Computed values

Compound & Symmetry & Method & Result \\
\hline
Y2AuSi & Amm2, no. 38 & r²SCAN & closest Au–Si contact distance 2.72 Å; closest Y–Au contact distance 3.01 Å; closest Y–Si contact distance 3.01 Å \\
Ba4Bi3NiO12 & Im-3m & r2SCAN+U & closest Bi–O contact distance 2.11 Å; closest Ni–O contact distance 2.14 Å; closest Ba–O contact distance 3.00 Å \\